Simulation summary

Within r2SCAN, monoclinic (P21/c) Hf0.5Zr0.5O2 with Mg on 3.12% of the cation sites and compensating vacancies on 1.56% of the O sites (clamped to the polar phase's (111) plane at 0% biaxial strain, in its own lowest orientation, one quasi-random Zr16Hf15MgO63 cell) (remark: not checked against measurements; the monoclinic phase is strongly distorted) is found to have a mean static relative permittivity at constant strain of 26.7, an εr,⊥ (static, clamped), long axis ~55° and twofold axis ~55° to the film's normal, normal within its acute angle of 22.0, a tr(ε∞)/3 of 4.63, a lowest principal static dielectric constant at constant strain of 16.6, an ε2^S (static, ε1^S ≤ ε2^S ≤ ε3^S, principal values) of 23.9 and a highest principal static k value at fixed strain of 39.7.
A Ga atom (bonded to 4 O; 3.54 Å from the defect) at interstitial H (charge -1; as H on metal; nearest metals Ga at 1.5 Å, Ga at 3.0 Å, In at 3.0 Å, Ga at 3.1 Å and Ga at 3.2 Å) in amorphous In-Ga oxide (In:Ga = 3:1) was studied in r2SCAN (remark: not checked against measurements; a learned potential made the glass; usually not the lowest form at this charge; without the cell's charged background, about 0.2 eV higher per unit of positive charge; with the core hole its sign may differ), where its Ga 1s binding energy shift in the initial-state approximation, relative to the Ga mean in the pristine film equals -0.01 eV and its initial-state ΔBE(Ga 1s) vs. the same atom without the defect equals -0.03 eV.
gaseous TeS (name: tellurium monosulfide) was studied in B2GP-PLYP-D3(BJ)//ωB97X-D3(BJ), where its EA_ad equals 1.93 eV.
Within HSE06 on r²SCAN geometries, an In atom (neighbours O at 2.10, 2.11, 2.13, 2.26, 2.31 and 2.34 Å; nearest metal Ga at 3.09 Å; 4.88 Å from the defect) at an O vacancy (charge +1; the missing O was bonded to 3 Ga; nearest metals Ga at 1.9 Å, Ga at 2.0 Å, Ga at 2.5 Å, In at 3.2 Å and Ga at 3.3 Å) in a-In-Ga-O (cation ratio In:Ga = 1:2) (remark: not checked against measurements; a learned potential made the glass; it may ionize in a larger cell; this method's Ga and In couplings were 30 to 70% too small in two measured radicals; the isotropic part lacks core polarization; this form is never the stable one in HSE06) is found to have a ¹¹⁵In Fermi contact hyperfine coupling of 96.0 MHz, a ¹¹⁵In HFCC (smallest-magnitude principal component) of 95.0 MHz, a ¹¹⁵In hyperfine coupling tensor principal component (intermediate in magnitude) of 95.0 MHz and a ¹¹⁵In hyperfine interaction along the principal axis of strongest coupling of 99.0 MHz.
gaseous Ru(triaz)3 (triaz: 1,3-diisopropyltriazenido) was studied in PBE0-D3(BJ), where its electric dipole moment equals 0.46 D, its energy of the highest occupied molecular orbital equals -5.63 eV, its calculated HOMO-LUMO separation equals 3.33 eV, its ZPVE equals 1620.3 kJ mol⁻¹, its entropy at 298 K and standard pressure equals 857 J/(mol K) and its wavenumber of the strongest IR-active mode in the harmonic approximation equals 1331 cm⁻¹.
gaseous NiCl2(NCMe) (name: (acetonitrile)dichloronickel) was studied in PBE0-D3(BJ)//ωB97X-D3(BJ) (remark: not checked against measurements), where its ionisation energy (vertical) equals 9.54 eV, its adiabatic ionization potential equals 9.27 eV, its vertical electron affinity equals 1.77 eV, its adiabatic EA (anion relaxes to weakly associated fragments) equals 2.38 eV and its VDE (anion optimizes to a loose complex of fragments) equals 3.44 eV.
SiCl2 adsorbed on fluorinated monoclinic HfO2(-111), with 18.3 F per nm² (coverage 0.76 per nm², intact) was studied in r²SCAN+rVV10 (remark: not checked against measurements; the surface is metastable, as it has a lower form), where its Ead (negative values indicate attraction to the surface) equals -0.54 eV.
A Ga atom (in C4H10Ga; bonded to 2 C, and to 4 Mo of the surface) of reacted GaEt3 (split into C4H10Ga (on Mo) and C2H5 (on Mo)) on bare (110)-oriented molybdenum surface (surface coverage 0.89 nm⁻²) was studied in r²SCAN ΔSCF on r²SCAN+rVV10 geometries (remark: not checked against measurements; other products may be lower), where its core-level Ga 2p3/2 binding-energy shift (relative to Ga bonded to 3 C in gaseous GaEt3, after adding the adsorbate-free surface's work function) equals -2.14 eV, its initial-state part of the Ga 2p3/2 shift (relative to Ga bonded to 3 C in gaseous GaEt3, after adding the adsorbate-free surface's work function) equals 1.05 eV and its final-state (screening) part of the Ga 2p3/2 shift (relative to Ga bonded to 3 C in gaseous GaEt3, after adding the adsorbate-free surface's work function) equals -3.19 eV.
The etch reaction NiCl2(s) + 2 CF3COOH(g) → Ni(CF3COO)2(g) + 2 HCl(g) of bulk solid phase of NiCl2 (space group R-3m) was studied in rev-vdW-DF2//r²SCAN+rVV10 (remark: only r2SCAN+rVV10 has a lab check's verdict; another spin state is close in energy), where its ΔE_overall per atom removed equals 2.71 eV.
Within ωB97X-D3(BJ), gaseous MoCl2(PMe3)2⁺ (quartet, cation of: dichlorobis(trimethylphosphine)molybdenum) (remark: a ground state's spin is unsure) is found to have a central atom–ligand distance d(Mo–Cl) of 2.311 Å, a central atom–ligand distance d(Mo–P) of 2.403 Å, a Cl–Mo–Cl angle of 159 °, a min ∠Cl-Mo-P of 94 °, a θ_max(Cl–Mo–P) of 99 ° and a P–Mo–P angle of 98 °.
Within transition-state theory on rev-vdW-DF2//r²SCAN+rVV10, the reaction MoO2Cl2 → MoO2Cl* + Cl* at a full inhibitor layer of diethyl sulfide (bound by Et2S → C2H5S* + C2H5*; 2.2 per nm²) on clean (100) surface of TiN (1.78 nm² surface unit cell, gas-phase pressure of 10 Pa) (remark: not checked against measurements; its electronic state is in doubt; with estimated vibrations) is found to have an Arrhenius activation energy for reaction from the adsorbed state (400 °C) of 1.03 eV, a log10[k(400 °C)/s⁻¹] for the adsorbed precursor state reacting of 5.5, a log10 of the reverse rate constant in s⁻¹ at 400 °C of 3.2 and a log₁₀ of the forward reaction rate per surface site (s⁻¹) at 400 °C, back reaction ignored of 4.1.
Within r²SCAN-D4//ωB97X-D3(BJ), the gas-phase ion-pair formation e⁻ + SiH2(iPr) → SiH2⁻ + iPr⁺ + e⁻ (remark: not checked against measurements) is found to have a reaction threshold energy from thermochemistry at 0 K of 8.58 eV.